formula & system & theory & remark & zero-point correction to the activation barrier (from the adsorbed state) [eV] & zero-point correction to the transition-state energy (relative to the separated reactants) [eV] & zero-point correction to the adsorption energy before reaction [eV] & zero-point correction to the reaction energy (from the separated reactants to the separated products) [eV] \\
\hline
a-SiO$_2$ with an areal fluorine density of 4.1×10¹⁴ cm⁻² & etch step (*O)SiF3 + CF3(g) → *OCF3 + SiF3(g) (CF3• breaking the last Si-O back bond, from the O side; once the site has reacted with 1 HF), at a site where one Si atom starts bonded to F at 1.56, F at 1.56, F at 1.57, O at 1.60 Å, 1.45 nm² cell & r2SCAN+rVV10 & one patch of a glass that a learned potential made; one site of one small amorphous model; the surface is metastable, as it has a lower form & -0.03 & 0.00 & 0.02 & 0.01 \\